Computed values

[r2SCAN+rVV10] a-HfO2 (6.7 OH/nm²), HfCl4 adsorbed on a full inhibitor layer of FC6H4NH2 (bound by FC6H4NH2 + OH* → C6H5NF* + H2O; 3.3 per nm²), 1.19 nm² periodic slab model (remark: not checked against measurements; it binds more strongly between the inhibitors; one patch of a glass that a learned potential made): molecular ΔE_ads (negative for binding) = -0.76 eV
[optB88-vdW//r2SCAN+rVV10] bare TiN(100), tricarbonyl(trimethylenemethane)ruthenium adsorbed on a full inhibitor layer of octylphosphonic acid (bound by OctPO3H2 → PC8H18O3* + ½ H2; 5.0 per nm²), 1.78 nm² cell (remark: not checked against measurements): molecular ΔE_ads (negative for binding) = -0.54 eV